At the WC+SOC level, LuSc2S3 (P-3m1) shows a density of states within about 0.2 eV of the Fermi energy of 0.493 states/eV per atom.
At the HSE06 hybrid DFT level, ordered Ga₀.₅Al₀.₅N (#115) shows a calculated bandgap of 4.1 eV.
At the HSE06 hybrid DFT level, Ti4WRu (P4/mmm) shows a calculated bandgap of 0.0 eV.
According to rigid-ion Morse (force field), 9R perovskite barium metasilicate (uniaxial strain ε = -1.5% along [11̄00]) has a strain energy per atom of 1.407 meV/atom and a uniaxial tensile stress (negative in compression) of -2.481 GPa.
According to AM05, MgYScPt₂ (#22) has a density of states within about 0.4 eV of the Fermi energy of 0.683 states/eV per atom.
According to r2SCAN meta-GGA, InAl₄As₂Sb₃ (#8) (uniaxially strained by +2% along [010], zero transverse strain) (remark: without LO-TO splitting) has a top zone-centre optical mode of 335 1/cm.
According to MACE-MPA-0 (machine-learned potential), CaO2 (Immm) (remark: without LO-TO splitting) has a top zone-centre optical mode of 807 1/cm.
At the MACE-MPA-0+D3(BJ) (machine-learned potential) level, Y₃AlGeO₈ (#8) shows a formation energy from the elements of -3.0 eV per atom.
At the PET-OMat-S (machine-learned potential) level, La₂ZrTaGe₂ (#71) shows a B0 of 58 GPa.
According to DFT (PBEsol), TeO3 (R-3c) (+0.8% biaxial strain in the (10-10) plane) has a lowest optical phonon frequency at Γ (imaginary shown as negative) of 193.5 1/cm, a ⟨ε∞⟩ of 5.415 and a zero-frequency electronic refractive index (directional average) of 2.327.
According to PET-OMat-S (machine-learned potential), Ag₂Ga₂S₃Te (#5) (biaxial ε∥ = +1.5%, (010) plane) has a lowest optical phonon frequency at Γ (imaginary shown as negative) of 31.38 1/cm.
At the HSE06 hybrid DFT level, NaAl₂S₃I (#8) shows a calculated direct gap Eg,dir of 3.472 eV.